{"compound": "amorphous Zr17Ta11.2Y3.9O67.9", "method": "r2SCAN+rVV10", "remark": "a learned potential made the glass", "harmonic heat capacity (100 K) [J/(g K)]": 0.153, "harmonic heat capacity (150 K) [J/(g K)]": 0.233, "harmonic heat capacity (200 K) [J/(g K)]": 0.295, "harmonic heat capacity (250 K) [J/(g K)]": 0.341, "harmonic heat capacity (300 K) [J/(g K)]": 0.375, "harmonic heat capacity (400 K) [J/(g K)]": 0.418}